First-principles data

A V_{Si}-Mg_{Si} pair in 4H-SiC (4H polytype, charge +1, spin 3/2, on the quasi-cubic site of Si and the quasi-cubic site of Si, about C1 symmetry, nucleus: Si with 4 C at 1.83 to 1.90 Å, 1.83 Å from the atom with the most spin) was studied in DD-PBE0 on HSE06 geometries (remark: a state with opposed spins is lower; the ground state is unsure), where its net spin on the atom (in its Voronoi cell) equals 0.013 electrons. Within DD-PBE0 on HSE06 geometries, Pt_{Si} in Si (charge +1, spin 1/2, about C3v symmetry, nucleus: Si with 4 Si at 2.35 to 2.37 Å, 6.04 Å from the atom with the most spin, mean of 3 alike) is found to have a net spin on the atom (in its Voronoi cell) of 0.038 electrons.